## triclinic Mo3K6RbO13 (space group P-1)
r2SCAN+U results
ΔE_f: -2.07 eV atom⁻¹

## monoclinic Hf17Ge18 (space group P2_1)
DFT-r2SCAN results
ΔE_f: -0.64 eV atom⁻¹